[DFT-r2SCAN] intermetallic VRhZn [P4/nmm, #129]: reflectance (450 nm) = 60 %, reflectance (550 nm) = 60 %, reflectance (633 nm) = 63 %, reflectance (650 nm) = 63 %
[DFT-r2SCAN] copper rhodium sulfide (CuRhS₂) [R3m, #160]: nearest neighbours (Cu–S) = 2.17 Å, nearest neighbours (Rh–S) = 2.34 Å
[DFT-r2SCAN] intermetallic Cu₄Zn₅ [I4/mmm, #139]: colour CIELAB (L*) = 85, colour CIELAB (a*) = 1, colour CIELAB (b*) = 2, colour CIELAB (C*) = 3
[r2SCAN+rVV10] C16H13NO4 [P-1]: electrons per atom (filled shells, N 2p) = 1.8, band centre from the valence band top (filled shells, N 2p) = -8.35 eV